{"compound": "NaAgF6", "space_group": "R-3", "method": "DFT-HSE06", "theoretical smallest direct gap [eV]": 3.68, "theoretical SOC-corrected band gap [eV]": 3.68}
{"compound": "C18H12Br2N2Pd", "space_group": "P-1", "method": "DFT-HSE06", "theoretical smallest direct gap [eV]": 2.55, "theoretical SOC-corrected band gap [eV]": 2.47}
{"compound": "TlAgPu2Br8", "space_group": "P2/m", "method": "DFT-HSE06", "theoretical smallest direct gap [eV]": 2.86}
{"compound": "EuClF", "space_group": "P4/nmm", "method": "DFT-HSE06", "theoretical smallest direct gap [eV]": 3.14}
{"compound": "Ra3GaN3", "space_group": "P63/m", "method": "DFT-HSE06", "theoretical smallest direct gap [eV]": 0.57, "theoretical SOC-corrected band gap [eV]": 0.47, "theoretical lowest direct energy gap with spin–orbit effects [eV]": 0.57}
{"compound": "Cs2CaSnF6", "space_group": "Fm-3m", "method": "DFT-r2SCAN", "theoretical smallest direct gap [eV]": 4.85, "theoretical SOC-corrected band gap [eV]": 4.48}
{"compound": "C20H10F6", "space_group": "C2/c", "method": "DFT-HSE06", "theoretical smallest direct gap [eV]": 2.96, "theoretical SOC-corrected band gap [eV]": 2.92}
{"compound": "CsAg2Cl3", "space_group": "Immm", "method": "r²SCAN+rVV10", "theoretical smallest direct gap [eV]": 2.67}
{"compound": "Tl3GeTe3", "space_group": "P-1", "method": "DFT-HSE06", "theoretical smallest direct gap [eV]": 1.06, "theoretical SOC-corrected band gap [eV]": 0.90, "theoretical lowest direct energy gap with spin–orbit effects [eV]": 0.93}
{"compound": "Rb3BS3", "space_group": "P21/c", "method": "r²SCAN+rVV10", "theoretical smallest direct gap [eV]": 3.00}
{"compound": "Co2IrBr8", "space_group": "P-1", "method": "DFT-HSE06", "theoretical smallest direct gap [eV]": 0.80}
{"compound": "Ca2RhH5", "space_group": "I4mm", "method": "DFT-HSE06", "theoretical smallest direct gap [eV]": 1.45, "theoretical SOC-corrected band gap [eV]": 1.45}